r2SCAN predicts that a Ru$_{2}$LuSi$_{2}$(105) slab in I4/mmm, no. 139 has a work function of 3.91 eV.